| Compound | Space group | Method | Result |
|---|---|---|---|
| ordered Sc0.5In0.25Al0.25N | P2/m, #10 | PBEsol | ΔHf -1.26 eV per atom |
| Ge11Si | Cm, #8 | HSE06 | calculated band gap 0.86 eV |
| ordered Ta0.5Nb0.5AsO5 | Pm, #6 | PET-MAD-S 1.6 (machine-learned potential) | lowest q = 0 optical phonon frequency ν_opt (minus sign if imaginary) -146.6 1/cm |
| Cr4Pd4Ga2Si5 (chromium palladium gallium silicide) | I4/mmm, #139 | PBE | magnetic moment per atom 0.64 Bohr magnetons per atom |